First-principles data

Compound & System & Theory & Remark & Quadrupolar coupling C_Q(²H) [MHz] & Electric field gradient asymmetry parameter \\
\hline
amorphous InGaZnO4 (cooled at 270 K/ps) & H atom (of a hydroxyl; nearest O at 1.017 and 1.56 Å; its O has Ga at 1.89 Å (which has 4 O), Zn at 2.00 Å (4 O), In at 2.48 Å (6 O)) at interstitial H (charge +1; as a hydroxyl; nearest metals Zn at 2.4 Å, In at 2.6 Å, Ga at 2.6 Å, In at 2.8 Å and In at 2.9 Å) & LAK on r²SCAN geometries & such values missed their lab check, which had only other elements; a learned potential made the glass & 0.152 & 0.04 \\